Crystal & Space group & Functional & Cell volume per atom [A^3/atom] \\
\hline
CsPbIBr2 & Cmc21 & BEEF-vdW & 44.9 \\
K2LiBP2 & C2/m & SOGGA & 23.6 \\